First-principles data

| Crystal | Symmetry | System | Method | Remark | Result |
|---|---|---|---|---|---|
| nickel silicide Ni2Si | Pnma, #62 | Ru-for-Ni substitution, lowest-energy inequivalent site | r2SCAN | not checked against measurements | dissolution energy of Ru with elemental bulk Ru and Ni as reference states 0.07 eV |
| Ti3SiC2 | P6_3/mmc, #194 | Hf-for-Si substitution | r2SCAN | not checked against measurements | dissolution energy of Hf with elemental bulk Hf and Si as reference states 1.61 eV |
| tantalum carbide Ta2C | P-3m1, #164 | Zn-for-Ta substitution, chemical-potential range limited by precipitation of the pure elements or by vacancies forming spontaneously, without other compounds as competing phases | PBEsol on r²SCAN geometries | not checked against measurements | Zn impurity formation energy in the Ta-rich limit, referenced to bulk Zn 3.12 eV; Zn impurity formation energy in the C-rich limit, referenced to bulk Zn 2.12 eV |
| an extra Ge atom in hydrogenated amorphous silicon carbide (SiC:H) with 42% H | - | charge 0, mean over cells' lowest sites | r2SCAN | not checked against measurements; the glass is a bond-switching model | E_sol vs. bulk Ge 1.04 eV; solution energy with a gas-phase Ge atom as reference -2.84 eV |
| MoP | P-6m2 | Ga on P's site, rich limits set by the pure elements or spontaneous vacancies, ignoring other compounds | optB86b-vdW on r²SCAN geometries | not checked against measurements | Ga impurity formation energy in the Mo-rich limit, referenced to bulk Ga 0.14 eV; Ga impurity formation energy in the P-rich limit, referenced to bulk Ga 1.51 eV |
| ScAl | Pm-3m | Ca on Al's site | PBEsol on r²SCAN geometries | not checked against measurements | dissolution energy of Ca with elemental bulk Ca and Al as reference states 2.15 eV |
| interstitially incorporated Ru in amorphous ZrSiO4 | - | net charge +1, Fermi energy at midgap, cell average over ground-state sites | HSE06 on r²SCAN geometries | not checked against measurements; a learned potential made the glass | solution energy with a gas-phase Ru atom as reference -3.21 eV |
| interstitially incorporated Hf in amorphous TaN | - | starting positions at the largest voids, after relaxation, mean over sites | RPBE on r²SCAN geometries | not checked against measurements; a learned potential made the glass; an estimate, as the glass settled further at some sites | E_sol vs. bulk Hf -0.45 eV |